Computed values

When orthorhombic MgAuAg₃ intermetallic [Cmcm] is calculated with MACE-MPA-0 (machine-learned potential), the E_form is -0.22 eV per atom.
When trigonal Co₄Pd₃Ni₃ intermetallic [P3m1] is calculated with r2SCAN, the E_form is 0.07 eV per atom.
We ran SCAN+rVV10 on hexagonal NaIBr₂ [P6₃/mmc] (remark: doubtful: it includes the strain energy of another functional's geometry) and found that its E_form is -1.13 eV per atom.
When tetragonal Zr₂AuAg intermetallic [I4/mmm] is calculated with r²SCAN+SOC (remark: doubtful: it includes the strain energy of another functional's geometry), the E_form is -0.29 eV per atom.
When monoclinic titanium vanadium nitride Ti₃V₂N₄ [C2/m] is calculated with LDA (remark: doubtful: it includes the strain energy of another functional's geometry), the E_form is -1.90 eV per atom.
We ran PBEsol on ZnIn5Ga4 [C2/m] and found that its E_form is 0.05 eV per atom.
When a 2D sheet of monoclinic tantalum tungsten molybdenum sulfide Ta₂WMo₂S₁₀ [Cm] (1-layer-thick film) is calculated with r²SCAN+D3(BJ), the E_form is -1.04 eV per atom.
When triclinic Li₃AgCd₂Ge₂Se₆Te₂ [P1] is calculated with WC (remark: doubtful: it includes the strain energy of another functional's geometry), the E_form is -0.52 eV per atom.
When a 2D sheet of monoclinic Bi₅SbS₄Te₅ [Cm] (1-layer-thick film) is calculated with r²SCAN+D3(BJ), the E_form is -0.24 eV per atom.
We ran PET-MAD-S 1.6 (machine-learned potential) on orthorhombic Ag₂SnS₂Se [Cmc2₁] and found that its E_form is -0.32 eV per atom.
When monoclinic cesium strontium tin selenide Cs₂SrSn₂Se₄ [C2/m] is calculated with revTPSS (remark: doubtful: it includes the strain energy of another functional's geometry), the E_form is -1.17 eV per atom.
When Ba2GeO4 [P21/m] is calculated with r2SCAN, the E_form is -2.68 eV per atom.
We ran PET-OMat-S (machine-learned potential) on triclinic ordered In₀.₅Ga₀.₅AlBP₃ [P1] and found that its E_form is -0.29 eV per atom.
When hexagonal barium molybdenum telluride BaMo₃Te₃ [P6₃/m] is calculated with optB88-vdW, the E_form is -0.58 eV per atom.
When monoclinic barium silver iodide BaAgI₃ [C2/m] is calculated with PBEsol, the E_form is -1.33 eV per atom.
We ran PBEsol on La3LuCr4C2Si4 [Amm2] and found that its E_form is -0.49 eV per atom.